DFT results

Calculations on an interstitial tungsten atom in hexagonal gallium nitride (charge +2, spin 1, about Cs symmetry, nucleus: Ga with 4 N at 1.90 to 2.00 Å, 2.84 Å from the atom with the most spin, mean of 2 alike) with HSE (remark: the isotropic part lacks core polarization) yield a Fermi contact term for ⁶⁹Ga of 29.8 MHz and an anisotropic part (A∥ − a$_{iso}$)/2 of the ⁶⁹Ga hyperfine interaction of 1.95 MHz.